triclinic Mo3Si3Ti2 (P1); r2SCAN+rVV10, from the Fermi surface; mean plasma frequency: 1.89 eV
BaPr4Pt5 (Cmcm); r2SCAN+rVV10, from the Fermi surface; mean plasma frequency: 3.99 eV